Calculated properties

Measurements on bulk PtSi (B31, Pnma) find a band gap of 0 eV (a metal, no gap). DFT (PBEsol) gives orthorhombic PtSi(001) surface (14.8 Å slab) a computed bandgap of 0.00 eV.
DFT (PBE) predicts that Ge1 Hf1 O8 Si1 Sn1 [I-4m2] has a computed bandgap of 2.37 eV.
In experiments on bulk TiAl3 (phase not stated), the band gap is 0 eV (metallic, no gap). RPBE gives D022 TiAl3(100) surface [I4/mmm] (5.7 Å slab) a computed bandgap of 0.00 eV.
DFT (r2SCAN) predicts that O4 Ta1 W1(110) surface [I4_1md] (9.8 Å slab) has a computed bandgap of 0.00 eV.
r2SCAN+D3(BJ) predicts that ordered AuBr0.5Cl0.5 [I-4m2] has a computed bandgap of 1.95 eV.
DFT (PBE) predicts that Hf1 O8 Sn1 Zr2 [P-42m] has a computed bandgap of 3.80 eV.
LAK gives Cd3F2BrCl3 [Fmm2] a computed bandgap of 3.20 eV.
WC gives zinc-blende InBi(110) surface (14.5 Å slab) a computed bandgap of 0.00 eV.